First-principles data

At the DLPNO-CCSD(T)/CBS//B3LYP-D4 plus ωB97M-V/SMD solvation level, the conversion of Zr(OH)3(OZr(OH)3) and H2O into 2 Zr(OH)4 in water (undissociated species, c = 1 mol/L, pure H2O as implicit solvent only) (remark: checked against only a few measurements) shows a ΔG_rxn at 25 °C of 14.0 kJ mol⁻¹. According to PBE0-D3(BJ)/SMD//B3LYP-D4, CH3COOH(aq) + Si(OH)(NH2)2(NHSiH3)(aq) → Si(OH)(NH2)2(OC(O)(CH3))(aq) + SiH3(NH2)(aq) (undissociated species, c = 1 mol/L, pure H2O as implicit solvent only) (remark: checked against only a few measurements) has a ΔG_rxn at 25 °C of -21.2 kJ mol⁻¹. At the DLPNO-CCSD(T)/CBS//B3LYP-D4 plus ωB97M-V/SMD solvation level, the aqueous reaction HF + Si(OH)3(OAl(OH)2(H2O)) → SiF(OH)3 + Al(OH)3(H2O) (undissociated molecules at 1 mol/L in pure water, no explicit solvent) (remark: checked against only a few measurements; the continuum hydrates HF too weakly) shows a ΔG_rxn at 25 °C of -17.7 kJ mol⁻¹. According to DLPNO-CCSD(T)/CBS//B3LYP-D4 plus ωB97M-V/SMD solvation, the aqueous reaction CH3C(O)OOH + H14Si9 (SMILES [SiH2]1[SiH]2[SiH2][SiH]3[SiH2][SiH]1[SiH2][SiH]3[SiH2]2) → CH3COOH + H14OSi9 (SMILES O1[SiH2][SiH]2[SiH2][SiH]3[SiH2][SiH]1[SiH]([SiH2]2)[SiH2]3) (undissociated species, c = 1 mol/L, pure H2O as implicit solvent only) (remark: checked against only a few measurements) has a ΔG_rxn at 25 °C of -477.5 kJ mol⁻¹. At the DLPNO-CCSD(T)/CBS//B3LYP-D4 plus ωB97M-V/SMD solvation level, the aq. reaction producing H2O + GeF2(SiH3)(OSiH3) from H2O2 + GeF2(SiH3)2 (undissociated species, c = 1 mol/L, pure H2O as implicit solvent only) (remark: checked against only a few measurements) shows a ΔG_rxn at 25 °C of -458.8 kJ mol⁻¹. At the LC-ωPBE-D3(BJ)/SMD//B3LYP-D4 level, the aqueous reaction NH2OH + Ta(O)(OH)2(OTa(O)(OH)2) → Ta(O)(OH)2(ONH2) + Ta(O)(OH)3 (undissociated molecules at 1 mol/L in pure water, no explicit solvent) (remark: checked against only a few measurements) shows a ΔG_rxn at 25 °C of -12.3 kJ mol⁻¹. According to r2SCAN-D4/SMD//B3LYP-D4, the aqueous reaction Si(CH3)3(NHSi(OH)3) + H2O → Si(CH3)3(NH2) + Si(OH)4 (undissociated molecules at 1 mol/L in pure water, no explicit solvent) (remark: checked against only a few measurements) has a ΔG_rxn at 25 °C of -38.3 kJ mol⁻¹. At the DLPNO-CCSD(T)/CBS//B3LYP-D4 plus ωB97M-V/SMD solvation level, the aq. reaction producing GaCl3(H2O) + SbH3 from HCl + GaCl2(SbH2)(H2O) (undissociated species, c = 1 mol/L, pure H2O as implicit solvent only) (remark: checked against only a few measurements) shows a ΔG_rxn at 25 °C of -45.5 kJ mol⁻¹. At the ωB97M-V/SMD//B3LYP-D4 level, the aqueous reaction H2O + Sc(OH)2(OSc(OH)2(H2O))(H2O) → Sc(OH)3(H2O) + Sc(OH)3(H2O) (undissociated species, c = 1 mol/L, pure H2O as implicit solvent only) (remark: checked against only a few measurements) shows a ΔG_rxn at 25 °C of 34.9 kJ mol⁻¹ and a reaction energy (electronic, no ZPE or thermal corrections) of 63.3 kJ mol⁻¹. At the r2SCAN-D4/SMD//B3LYP-D4 level, the aq. reaction producing Ge(OH)2(OOH)(SiH3) + SiH4 from H2O2 + Ge(OH)2(SiH3)2 (undissociated species, c = 1 mol/L, pure H2O as implicit solvent only) (remark: checked against only a few measurements) shows a ΔG_rxn at 25 °C of -30.9 kJ mol⁻¹. According to ωB97M-V/C-PCM//B3LYP-D4, the aq. reaction producing GeCl2(OH)(OOH) + GeH3(OH) from H2O2 + GeCl2(OH)(OGeH3) (undissociated species, c = 1 mol/L, pure H2O as implicit solvent only) (remark: checked against only a few measurements) has a ΔG_rxn at 25 °C of 24.9 kJ mol⁻¹. At the r2SCAN-D4/SMD//B3LYP-D4 level, H3PO4(aq) + Si(OH)(OSiH3)(NHSiH3)2(aq) → Si(OH)(NHSiH3)2(OP(O)(OH)2)(aq) + SiH3(OH)(aq) (undissociated species, c = 1 mol/L, pure H2O as implicit solvent only) (remark: checked against only a few measurements) shows a ΔG_rxn at 25 °C of 5.9 kJ mol⁻¹. According to ωB97M-V/C-PCM//B3LYP-D4, the reaction in water with HCl and Sn(OH)3(OGa(OH)2(H2O)) as reactants and Ga(OH)3(H2O) and SnCl(OH)3 as products (undissociated species, c = 1 mol/L, pure H2O as implicit solvent only) (remark: checked against only a few measurements) has a ΔG_rxn at 25 °C of -47.3 kJ mol⁻¹. At the ωB97M-V/SMD//B3LYP-D4 level, the aqueous reaction CH3C(O)OOH + H14OSi9 (SMILES O[Si]12[SiH2][SiH]3[SiH2][SiH]([SiH2][SiH]1[SiH2]3)[SiH2]2) → CH3COOH + H14O2Si9 (SMILES O[Si]12O[SiH]3[SiH2][SiH]([SiH2][SiH]([SiH2]3)[SiH2]1)[SiH2]2) (undissociated species, c = 1 mol/L, pure H2O as implicit solvent only) (remark: checked against only a few measurements) shows a ΔG_rxn at 25 °C of -509.8 kJ mol⁻¹ and a reaction energy (electronic, no ZPE or thermal corrections) of -517.5 kJ mol⁻¹. At the LC-ωPBE-D3(BJ)/SMD//B3LYP-D4 level, the aq. reaction producing CH3COOH + SnH3(OGeH3) from CH3C(O)OOH + SnH3(GeH3) (undissociated species, c = 1 mol/L, pure H2O as implicit solvent only) (remark: checked against only a few measurements) shows a ΔG_rxn at 25 °C of -334.8 kJ mol⁻¹. At the ωB97M-V/SMD//B3LYP-D4 level, the aq. reaction producing NH3 + TiF(OH)3 from HF + Ti(OH)3(NH2) (undissociated species, c = 1 mol/L, pure H2O as implicit solvent only) (remark: checked against only a few measurements; the continuum hydrates HF too weakly) shows a ΔG_rxn at 25 °C of -63.4 kJ mol⁻¹ and a reaction energy (electronic, no ZPE or thermal corrections) of -48.6 kJ mol⁻¹.